Calculated properties

| formula | symmetry | case | method | remark | result |
|---|---|---|---|---|---|
| CHCCCHO(ads) → CHCCCH(ads) + O(ads) on the Ir(100) surface | - | - | rev-vdW-DF2 | not checked against measurements | reaction energy relative to isolated adsorbed species, without coadsorbate interactions -0.41 eV |
| β-silicon nitride | P6_3/m, No. 176 | Si_N-Hf_Si, charge -2, spin 1/2, on the N site with 3 Si at a mean 1.74 Å, about C1 symmetry, nucleus: Si with 1 N at 2.21 Å and 2 Si at 2.39 to 2.46 Å, part of the defect and with the most spin | DD-PBE0 on HSE06 geometries | - | Voronoi spin population of the atom 0.313 electrons |
| loss of H⁺ and 2 H2O from [Bi(C2O4)(H2O)6]⁺ in water to give [Bi(C2O4)(OH)(H2O)3] | - | ligand, in any protonation state: oxalate | ωB97M-V/SMD//B3LYP-D4 with 12 explicit outer waters | this method missed its lab check; the method's mean absolute error on like measurements is 1.6 log units | acid dissociation exponent at 25 °C 6.3; ΔG° of reaction at 25 °C 35.7 kJ mol⁻¹ |
| gaseous PtCl4 | - | name: platinum tetrachloride | binary-encounter-Bethe (BEB) theory on G0W0 levels//ωB97X-D3(BJ) | not checked against measurements | kiz (Maxwellian, Te = 2 eV) 3.7e-16 m³/s; kiz (Maxwellian, Te = 3 eV) 3.6e-15 m³/s; kiz (Maxwellian, Te = 5 eV) 2.6e-14 m³/s; kiz (Maxwellian, Te = 10 eV) 1.4e-13 m³/s |
| aqueous In-As scission with HCl as the etching species (In(OH)2(H2O)-AsH2 cluster for InAs) | - | microsolvated by 3 additional H2O, c(preassociated etchant) = 1 mol/L, entering ligand first adds to the metal center | PBE0-D3(BJ)/SMD//B3LYP-D4 | this method missed its lab check; in ωB97M-V/SMD it lies below a neighboring minimum, so is no barrier from that side; includes the metal's uptake of water; the metal may hold too few waters | Gibbs free energy of TS3 (In-As bond cleavage) relative to the separated reactants at 25 °C -10.0 kJ mol⁻¹ |
| zincblende zinc sulphide | - | point defect P_Zn, atoms exchanged with reservoirs of the pure elements | rev-vdW-DF2 with HSE06 band edges | not checked against measurements | defect formation energy with EF halfway between the VBM and CBM 3.63 eV; favored charge state for the Fermi level at the gap center 1 e |
| molybdenum (Mo) | Im-3m, No. 229 | Al_Mo–Cl_Mo defect pair, cell with 108 lattice sites, actual separation 2.85 Å, nominal site separation 3.15 Å, 4 mutual host neighbours | DFT (r2SCAN) | - | excess relaxation volume of the pair over the two separated defects combined 0.1 Å³; largest shift in position of any host atom 0.05 angstrom; Al Bader charge 1.02 e; shortest aluminum-molybdenum distance 2.70 angstrom; offset Δr(Al) from the lattice site 0.14 angstrom; Cl Bader charge -0.82 e |
| aluminum arsenide (AlAs) | F-43m, No. 216 | [100] tensile test at a constant confining pressure of 4 GPa, other stresses relaxed, stress and strain measured from the hydrostatically compressed state | DFT (r2SCAN) | - | ε_trans (⊥ load, ⊥ [010]) at ε_axial = +15% -4.2 %; ε_trans (⊥ load, ⊥ [010]) at ε_axial = +17.5% -4.6 %; ε_trans (⊥ load, ⊥ [010]) at ε_axial = +20% -5.0 %; ε_trans (⊥ load, ⊥ [010]) at ε_axial = +22.5% -5.4 %; ε_trans (⊥ load, ⊥ [010]) at ε_axial = +25% -5.6 % |
| wurtzite zinc(II) oxide | - | S_O-Cu_Zn, charge 0, spin 1/2, about Cs symmetry, nucleus: O with 3 Zn at 1.94 Å and 1 Cu at 2.12 Å, 2.12 Å from the atom with the most spin | PBEsol on HSE06 geometries | rough, as it's sensitive to the k-mesh | ¹⁷O A_iso 4.59 MHz; axial component of the ¹⁷O hyperfine tensor, (A∥ − A_iso)/2 -1.24 MHz |
| C2H2* → CHC* + H* on D0₂₃-ZrAl3(110), Al-terminated | - | - | optB88-vdW//rev-vdW-DF2 | the same calculation in rev-vdW-DF2 missed its lab check | forward activation barrier from the adsorbed reactant 1.61 eV; energy of the activated complex relative to the reactant in the gas phase -0.87 eV |
| monoclinic zirconium dioxide | P2_1/c, No. 14 | Ga_Zr-Cl_O, charge -1, spin 1/2, on the O site with 3 Zr at a mean 2.09 Å, about C1 symmetry, nucleus: Zr with 7 O at 2.05 to 2.30 Å, 3.29 Å from the atom with the most spin | r2SCAN on HSE06 geometries | hardly checked against measurements for such a metal; this charge is never the stable one; much of the isotropic part may be the PAW potential's error; the isotropic part is numerically unsure by about 3 MHz; the orbital term is left out, and may be large; the isotropic part lacks core polarization; in a test radical the isotropic part was over 25% off the all-electron value | a_iso(⁹¹Zr) 8.77 MHz |
| gaseous HfCl2I | - | name: dichloroiodohafnium | binary-encounter-Bethe (BEB) theory on G0W0 levels//ωB97X-D3(BJ) | not checked against measurements | kiz (Maxwellian, Te = 2 eV) 7e-16 m³/s; kiz (Maxwellian, Te = 3 eV) 5.1e-15 m³/s; kiz (Maxwellian, Te = 5 eV) 3e-14 m³/s; kiz (Maxwellian, Te = 10 eV) 1.4e-13 m³/s |
| Sc-doped, O-deficient tetragonal ZrO2 (P42/nmc) with Sc on 12.5% of cation sites and compensating vacancies on 3.12% of O sites | - | +2% biaxial strain relative to the polar phase's (111) plane, lowest-energy orientation for this phase, one Zr28Sc4O62 SQS cell | HSE06 on r2SCAN+rVV10 geometries | the same calculation in r2SCAN+rVV10 missed its lab check; the tetragonal cell is distorted, and is tetragonal only on average | excess energy over the monoclinic thin film -22.5 meV per formula unit |
| atomic H adsorbed on Ru/Si-terminated CsCl-type RuSi(110) precovered with 2.1 tmm per nm² | - | 0.97 nm² cell, tmm: trimethylenemethane | optB88-vdW//rev-vdW-DF2 | the same calculation in rev-vdW-DF2 missed its lab check on clean surfaces | ΔE_form, H2(g) reference -0.27 eV; weakening of adsorption relative to the clean surface (positive if weaker) -0.08 eV |
| B4C | Cm | interstitial P | DFT (r2SCAN) | - | dNN(P–B) at q = +1 1.83 angstrom |
| Ru | P6<sub>3</sub>/mmc | C-F pair (interstitial C and F off-centre on a vacant Ru site), supercell: 96 sites, separation: 3.54 Å, shared host neighbors: none, Ru neighbors: 6 for C, 3 for F | DFT (r2SCAN) | not checked against measurements; may include binding to the vacancy beside F; the interaction reaches far, so further shells and periodic images may matter | binding energy of the complex (positive if association is favoured) 0.313 eV |
| intact Al-O bond near the interface of a-Al2O3 on SnO(001) | - | 0.4 Å into the amorphous Al2O3 from interface 1, total charge 0, reaction: Al-O + H2 → Al-H + H-O | RPBE | one path at one site in one model; an end point may not be fully relaxed; may include a change elsewhere in the stack; the products have a lower arrangement; not checked against measurements | reaction energy ΔEr (EFS − EIS) 0.16 eV |
| alpha-quartz silicon dioxide | - | K_i-Al_Si, in the q = 0 charge state | DFT (r2SCAN) | such values missed their lab check | initial-state ΔBE(O 1s) vs. defect-free crystal (single atom at r = 1.5 Å from defect center) -1.03 eV; initial-state ΔBE(O 1s) vs. defect-free crystal (single atom at r = 1.6 Å from defect center) -0.97 eV; initial-state ΔBE(O 1s) vs. defect-free crystal (single atom at r = 2.3 Å from defect center) -1.23 eV; initial-state Si 2p core-level binding-energy shift relative to the perfect crystal (single atom 2.8 Å from the defect center, lower value of the 2 inequivalent sites at that distance) -0.44 eV; initial-state Si 2p core-level shift (CLS, binding-energy scale) from pristine bulk for one atom in the shell 2.8 Å from the defect center, higher in value of the shell's 2 site classes -0.29 eV; initial-state O 1s core-level binding-energy shift relative to the perfect crystal (single atom 3.0 Å from the defect center, lower value of the 2 inequivalent sites at that distance) -1.36 eV |
| zincblende indium(III) phosphide | - | V_P-C_P, charge 0, C1 symmetry, local vibrational mode: the 2nd highest of 3 | HSE06 at r2SCAN's lattice | - | harmonic mode frequency ω (64-site supercell, Brillouin zone sampled at one point) 540 cm^-1 |
| bare diamond(100), with symmetric dimers (2×1) | - | etch step NF3(g) → F (on 1 C) + NF2 (near the surface, with no covalent bond to it) (NF3 breaking its N-F bond), 1.01 nm² cell | r2SCAN+rVV10 | not checked against measurements; a structure isn't fully relaxed; r2SCAN+rVV10's magnetism here may be an artefact | relative energy of the product (separated reactants = 0) -2.14 eV |
| gaseous ZnCl(OCH2CF3) | - | name: chloro(2,2,2-trifluoroethoxo)zinc | G0W0@ωB97X-D3(BJ)//ωB97X-D3(BJ) | - | electron binding energy of occupied level 1, numbered downward from the highest with degenerate levels taken together 11.0 eV |
| α-aluminum oxide | - | point defect Ca_Al, charge 0, spin 1/2, about C1 symmetry, nucleus: Al with 6 O at 1.85 to 1.97 Å, 2.85 Å from the atom with the most spin | hybrid DFT (HSE06) | the isotropic part lacks core polarization | smallest-magnitude principal value of the ²⁷Al hyperfine tensor -9.37 MHz; principal ²⁷Al hyperfine coupling of second-largest magnitude -11.2 MHz; ²⁷Al principal hyperfine constant Aii (largest in magnitude) -11.9 MHz |
| hydrolysis of the Cd–Te bond in the CdTe cluster model Cd(OH)(H2O)2-TeH by H2O in aqueous solution | - | hydrolyzed in pure water, 3 more waters included explicitly | ωB97M-V/C-PCM//B3LYP-D4 | this method missed its lab check; the change with temperature is unreliable; the metal has fewer neighbors than in many solids, so may react far more easily than its film; the metal may hold too few waters; ωB97M-V's barriers on metals are below measured ones | log10 k (Eyring, per bond, k in s⁻¹, 80 °C, pure water) 2.8; log10 k (Eyring, per bond, k in s⁻¹, 160 °C, pure water) 4.0 |
| a-InGaZnO (In:Ga:Zn = 2:3:1) | - | O atom (bonded to 1 In, 1 Ga and 2 Zn at 1.92 to 2.29 Å), quenched structure 5, no defects | HSE06 on r2SCAN geometries | such values missed their lab check; a learned potential made the glass | ¹⁷O quadrupole coupling C_Q (eQV_zz/h) -2.26 MHz |
| perovskite cell of 8 BaTiO3 units with co-substitution of 4 Ba by Na and 4 Ti by Nb | - | Cc (No. 9), one stress-free SQS cell, pseudocubic setting with a ≤ b ≤ c | r2SCAN+rVV10 | not checked against measurements | lattice constant a 3.958 angstrom; b lattice parameter 3.994 angstrom; c-axis lattice constant 3.994 angstrom; volume per f.u. 63.14 Å³; average cation–anion–cation bond angle between linked octahedra 172.0 degrees; largest departure of a unit-cell angle from 90° 0.4 degrees |
| substitutional P_Si near the interface of Si4O5N2 with an Si(001) substrate | - | distance to interface 2 = 1.6 Å, in a-Si4O5N2, nearest neighbors 1 × N, 3 × O | hybrid DFT (HSE06) | one site in one model; one charge is only metastable; includes a wider rearrangement of the stack; this method missed its lab check; includes rebonding | mass-weighted displacement ΔQ between charge states +1 and -1 14.8 amu^½ Å |
| In-Zn-O in the amorphous phase (In:Zn at. ratio 2:1) | - | O atom (bonded to 3 In and 1 Zn; 2.71 Å from the defect) at interstitial H (charge +1; as a hydroxyl; nearest metals Zn at 2.4 Å, Zn at 2.5 Å, Zn at 2.5 Å, In at 2.8 Å and Zn at 2.9 Å) | LAK on r2SCAN geometries | such values missed their lab check; a learned potential made the glass | ¹⁷O quadrupole coupling C_Q (eQV_zz/h) 2.62 MHz |
| LaCl3(10-10) facet | - | reaction La(NMe2)3* → La vacancy + La(NMe2)3(g) at a top La atom (originally bonded to 8 Cl), 1.96 nm^2 surface supercell | RPBE//r2SCAN+rVV10 | not checked against measurements; a state may be metastable | desorption energy of the volatile etch product 1.08 eV |
| bismuth in place of an zirconium atom in amorphous ZrB2 | - | avg. over sites | PBEsol on r2SCAN geometries | not checked against measurements; a learned potential made the glass; sites were chosen for an easy hop of the host's atom | vacancy binding energy, Eb, with a neighbouring Zr vacancy (positive if attractive) 0.45 eV; activation barrier for a jump into an adjacent vacant Zr site 1.00 eV; Ea(vacancy hop) − Ea(Zr self-hop), from barrier difference minus vacancy binding -1.07 eV |
| clean W(110) | - | surface W atom (bonded to 10 W, and to O of the adsorbate; 0.2 Å above the adsorbate-free surface's top heavy atom) beside intact adsorbed benzaldehyde, surface coverage 0.88 nm⁻² | r2SCAN+rVV10 | - | minimum bond distance r_min(W–W) 2.71 angstrom; longest W–W bond length 3.26 angstrom; surface–adsorbate W–O bond length 1.97 angstrom |
| In-Zn-O in the amorphous phase (In:Zn at. ratio 1:3) | - | Zn atom (bonded to 4 O; 3.37 Å from the defect) at an O vacancy with one H 4.1 Å away (charge -1; as H on metal; the missing O was bonded to 1 In and 3 Zn; the metals nearest to the vacant site are In at 1.4 Å, Zn at 1.8 Å, Zn at 2.1 Å, Zn at 2.7 Å and Zn at 3.3 Å) | DFT (r2SCAN) | such values missed their lab check; a learned potential made the glass; it may ionize in a larger cell; metals trap two of the electrons, and in HSE06 such forms are almost never as stable as charge +1 | ⁶⁷Zn quadrupole coupling constant (C_Q) 18.9 MHz; electric-field-gradient (EFG) asymmetry η 0.68 |
| the gas-phase protolysis Ti(CH3)2Cp2 + HCl → Ti(CH3)Cp2Cl + CH4 | - | - | r2SCAN-D4//ωB97X-D3(BJ) | the same calculation in ωB97M-V missed its lab check on transition metals' reaction enthalpies | 298 K reaction enthalpy -194.4 kJ mol⁻¹ |